DFT (PBE) gives Na4Li2CdCl8 (I4/mmm) an average electron effective mass of 0.51 m₀. PBE+D3(BJ) predicts that a sheet of BiSbSeTe2 (R3m) (1 layer) (remark: doubtful: differences from other cells or methods may come from unequal k-meshes, smearings or other settings) has an average electron effective mass of 0.10 m₀. DFT (PBEsol) gives SnGeF4 (C222_1) an average electron effective mass of 0.79 m₀. DFT (PBE) gives Al2GaInSiO8 (Cm) an average electron effective mass of 0.37 m₀.